Simulation summary

Task: estimate the optB88-vdW//rev-vdW-DF2 result for the reaction SiH3Cl* → SiH3* + Cl* on Si-terminated C54-TiSi2(111) precovered with 10.3 Cl per nm² (1.36 nm² cell) (remark: the same calculation in rev-vdW-DF2 missed its lab check on clean surfaces' barriers; the surface itself rearranges; the layer rearranges into a lower form than its reference; the layer has a lower arrangement that the search missed; the barrier may be too high, as the path starts above the reactants' lowest state; counts from the reactant's rearranged layer; the top may be too high, as its layer is in a higher form than the reactant's; may include a further rebuilding of the surface).
Answer: activation barrier relative to the adsorbed reactant 2.60 eV and reverse reaction barrier with respect to separately adsorbed products 1.74 eV

Q: What does optB88-vdW//rev-vdW-DF2 give for the reaction AlCpCl2* → AlCpCl* + Cl* on Al-terminated Al3Ta(110) (remark: the same calculation in rev-vdW-DF2 missed its lab check; the top lies below the separated reactants or products)?
A: The activation barrier relative to the adsorbed reactant is 0.45 eV and the transition-state energy relative to the gas-phase reactant is -2.00 eV.

Task: estimate the optB88-vdW//rev-vdW-DF2 result for the reaction Mo(Cp)* → Mo* + (Cp)* on Mo(110) precovered with 10.7 O per nm² (1.12 nm² cell) (remark: the same calculation in rev-vdW-DF2 missed its lab check on clean surfaces' barriers; the layer has a lower arrangement that the search missed; the saddle has no imaginary mode on a rigid slab; the layer rearranges into a higher form than its reference, and a lower one may exist; DFT didn't follow the whole path).
Answer: activation barrier relative to the adsorbed reactant 2.87 eV

Q: What does optB88-vdW//rev-vdW-DF2 give for the elementary step AlH(CH<sub>2</sub>CHCH<sub>2</sub>)* → AlH* + CH<sub>2</sub>CHCH<sub>2</sub>* on RhAl(110) with mixed Al/Rh termination (remark: the same calculation in rev-vdW-DF2 missed its lab check)?
A: The activation barrier relative to the adsorbed reactant is 0.98 eV.

Q: What does r2SCAN+rVV10//rev-vdW-DF2 give for CH<sub>3</sub>C(CH)NH<sub>2</sub>(ads) → CH<sub>3</sub>C(C)NH<sub>2</sub>(ads) + H(ads) on the Rh(111) surface (remark: the same calculation in rev-vdW-DF2 missed its lab check; the slab's lower magnetic state isn't used)?
A: The activation barrier relative to the adsorbed reactant is 0.39 eV.

Q: What does RPBE//rev-vdW-DF2 give for CH<sub>3</sub>CH<sub>2</sub>I(ads) → CH<sub>2</sub>CH<sub>2</sub>I(ads) + H(ads) on the Ni(111) surface (remark: further bonds break past the saddle)?
A: The activation barrier relative to the adsorbed reactant is 1.23 eV and the transition-state energy relative to the gas-phase reactant is 1.07 eV.

Task: estimate the optB88-vdW//rev-vdW-DF2 result for the reaction Mo(N(CH3)2)4(NH)* → Mo(HN(CH3)2)(N(CH3)2)3N* on Mo/N-terminated β-Mo2N(001) (remark: the same calculation in rev-vdW-DF2 missed its lab check).
Answer: activation barrier relative to the adsorbed reactant 1.51 eV

Task: estimate the r2SCAN+rVV10//rev-vdW-DF2 result for H atom transfer from adsorbed CH<sub>2</sub> to the Al-terminated Al<sub>3</sub>Ti(110) surface, leaving CH* (remark: the same calculation in rev-vdW-DF2 missed its lab check).
Answer: activation barrier relative to the adsorbed reactant 0.68 eV

Q: What does optB88-vdW//rev-vdW-DF2 give for the Al(C₂H₅)Cl₂* → AlCl₂* + C₂H₅* reaction on aluminum-terminated γ-TiAl(110) (remark: the same calculation in rev-vdW-DF2 missed its lab check; only an estimate, as no saddle converged)?
A: The activation barrier relative to the adsorbed reactant is 0.36 eV and the transition-state energy relative to the gas-phase reactant is -1.45 eV.

Q: What does rev-vdW-DF2 give for the reaction C6H6* → cyclo[CCHCHCHCHCH]* + H* on Si-terminated tetragonal MoSi2(112) precovered with 16.9 Si per nm² (1.24 nm² cell) (remark: this method missed its lab check on clean surfaces' barriers; the surface itself rearranges; the layer rearranges into a lower form than its reference; the layer has a lower arrangement that the search missed; counts from the reactant's rearranged layer; the top may be too high, as its layer is in a higher form than the reactant's)?
A: The activation barrier relative to the adsorbed reactant is 1.43 eV and the reverse reaction barrier with respect to separately adsorbed products is 2.17 eV.

Q: What does r2SCAN+rVV10//rev-vdW-DF2 give for bond scission in CNH<sub>2</sub>* to give NH<sub>2</sub>* and C* on a δ-Ni<sub>2</sub>Si(100) slab terminated by Ni atoms (bulk cell with b < a < c) (remark: the same calculation in rev-vdW-DF2 missed its lab check; the surface itself rearranges)?
A: The activation barrier relative to the adsorbed reactant is 1.45 eV.

Q: What does RPBE//rev-vdW-DF2 give for the reaction RuCp2* → Ru(Cp)* + (Cp)* on Ru(0001) precovered with 7.5 H per nm² (1.59 nm² cell) (remark: DFT didn't follow the whole path; the reactant is unbound in this method, so this means little)?
A: The activation barrier relative to the adsorbed reactant is 1.67 eV.

Task: estimate the rev-vdW-DF2 result for the reaction CN* → C* + N* on Si-terminated ZrSi2(021) (axes c < a < b) (remark: this method missed its lab check).
Answer: activation barrier relative to the adsorbed reactant 1.55 eV

Task: estimate the RPBE//rev-vdW-DF2 result for the surface reaction c-C6(ads) → chain-C6(ads) on Mo<sub>3</sub>Si(110) with Si termination (chain-C6: a chain of bare carbon atoms, ring-C6: a ring of bare carbon atoms).
Answer: activation barrier relative to the adsorbed reactant 0.67 eV

Task: estimate the rev-vdW-DF2 result for B2* → 2 B* on Si-terminated PtSi(011) (b < a < c setting) (remark: this method missed its lab check; the saddle has no imaginary mode on a rigid slab; the barrier may be too low, as DFT didn't follow the whole path).
Answer: activation barrier relative to the adsorbed reactant 1.31 eV

Task: estimate the RPBE//rev-vdW-DF2 result for the carbon-depositing step CCN* → CN* + C* on aluminum-terminated RuAl(100).
Answer: activation barrier relative to the adsorbed reactant 1.86 eV

Task: estimate the r2SCAN+rVV10//rev-vdW-DF2 result for AlHI(a) → AlH(a) + I(a) on NiAl(110)-Al/Ni (remark: the same calculation in rev-vdW-DF2 missed its lab check).
Answer: activation barrier relative to the adsorbed reactant 0.31 eV

Q: What does optB88-vdW//rev-vdW-DF2 give for dissociation of adsorbed CH<sub>3</sub>CC into CH<sub>2</sub>CC* and H* on Al-terminated θ-CuAl<sub>2</sub>(001) (remark: the same calculation in rev-vdW-DF2 missed its lab check; the surface itself rearranges)?
A: The activation barrier relative to the adsorbed reactant is 1.18 eV.

Task: estimate the RPBE//rev-vdW-DF2 result for the reaction HCOOH* → HCO* + OH* on W(110).
Answer: activation barrier relative to the adsorbed reactant 0.20 eV and transition-state energy relative to the gas-phase reactant -0.58 eV

Task: estimate the r2SCAN+rVV10//rev-vdW-DF2 result for the reaction CHNH2* → CNH2* + H* on Cu(111) (remark: the same calculation in rev-vdW-DF2 missed its lab check).
Answer: activation barrier relative to the adsorbed reactant 0.70 eV

Task: estimate the r2SCAN+rVV10//rev-vdW-DF2 result for the reaction Al(N(CH3)2)(acac)* → Al(acac)* + N(CH3)2* on Al/Co-terminated CoAl(110) (acac: acetylacetonate) (remark: the same calculation in rev-vdW-DF2 missed its lab check; the slab's lower magnetic state isn't used).
Answer: activation barrier relative to the adsorbed reactant 0.79 eV

Task: estimate the optB88-vdW//rev-vdW-DF2 result for the reaction Al(CH3CH(CH2)CH3)2(Cp)* → Al(CH3CH(CH2)CH3)(Cp)* + CH3CH(CH2)CH3* on Al/Ir-terminated IrAl(110) (remark: the same calculation in rev-vdW-DF2 missed its lab check).
Answer: activation barrier relative to the adsorbed reactant 0.50 eV and transition-state energy relative to the gas-phase reactant -2.50 eV

Q: What does RPBE//rev-vdW-DF2 give for the reaction CCC* → C2* + C* on Si-terminated TiSi(210) (axes b < c < a) (remark: the surface itself rearranges)?
A: The activation barrier relative to the adsorbed reactant is 2.20 eV.

Task: estimate the optB88-vdW//rev-vdW-DF2 result for the reaction cyclo[C(CH2CH3)(SiCl)CHCHCHCH]* → cyclo[C(CH2CH3)(Si)CHCHCHCH]* + Cl* on Ni/Si-terminated NiSi(010) (axes b < a < c) (remark: the same calculation in rev-vdW-DF2 missed its lab check).
Answer: activation barrier relative to the adsorbed reactant 0.33 eV